Computed values

* interstitial O at the coincidence interface of C54 TiSi2(001) with two sheets of graphene, most stable interstitial site, one solute atom per 0.59 nm², matched at 1:4 surface cells, rotated by 0.1°, graphene strained by -2.8% and -3.4%, with a the shortest axis and c the longest: r²SCAN+rVV10 (remark: not checked against measurements; an idealized interface, with no sites tried inside the graphene) energy of the segregated solute minus that of the solute at an interstitial site in bulk TiSi2 -2.79 eV
* interstitial N at the coincidence interface of C54 TiSi2(001) with Ta-terminated WC-type TaN(0001), one solute atom per 1.38 nm², matched at 7:19 surface cells, rotated by 4.2°, TaN strained by -1.2% and -1.8%, with a the shortest axis and c the longest: DFT-PBEsol (remark: not checked against measurements; an idealized interface, with no sites tried inside the TaN) E_seg at the most stable site, relative to a bulk TiSi2 interstitial site (negative = bound) -2.35 eV
* interstitial F at the metastable form of the coincidence interface of C54 TiSi2(001) with N-terminated wurtzite AlN(000-1), one solute atom per 0.79 nm², matched at 4:9 surface cells, rotated by 0.1°, AlN strained by 2.5% and 1.9%, with a the shortest axis and c the longest: RPBE (remark: not checked against measurements; an idealized interface, with no sites tried inside the AlN; the clean interface may be only metastable) E_seg at the most stable site, relative to a bulk TiSi2 interstitial site (negative = bound) -3.69 eV
* interstitial C at the coincidence interface of C54 TiSi2(001) with Si-terminated 3C-SiC(111), one solute atom per 0.59 nm², matched at 3:7 surface cells, rotated by 10.7°, SiC strained by 1.6% and 1%, with a the shortest axis and c the longest: DFT-r2SCAN (remark: not checked against measurements; an idealized interface, with no sites tried inside the SiC) E_seg at the most stable site, relative to a bulk TiSi2 interstitial site (negative = bound) -1.90 eV
* interstitial O at the (113) twin grain boundary in C54-phase TiSi2, solute coverage of one atom per 0.72 nm², a < b < c setting: DFT-PBEsol (remark: not checked against measurements) E_seg at the most stable site, relative to a bulk TiSi2 interstitial site (negative = bound) -2.04 eV
* interstitial N at the metastable form of the coincidence interface of C54 TiSi2(001) with N-terminated TiN(111), most stable interstitial site, one solute atom per 1.38 nm², matched at 7:19 surface cells, rotated by 4.2°, TiN strained by -3.1% and -3.6%, with a the shortest axis and c the longest: DFT-r2SCAN (remark: not checked against measurements; an idealized interface, with no sites tried inside the TiN; the clean interface may be only metastable) energy of the segregated solute minus that of the solute at an interstitial site in bulk TiSi2 -1.80 eV
* interstitial B at the coincidence interface of C54 TiSi2(001) with bcc Ta(110), 1.18 nm²/solute atom, surface cells 6:15, twist θ = 10.7°, ε(Ta) = 1.6% and 0.2%, a < b < c: DFT-PBEsol (remark: not checked against measurements; an idealized interface, with no sites tried inside the Ta) E_seg at the most stable site, relative to a bulk TiSi2 interstitial site (negative = bound) -1.13 eV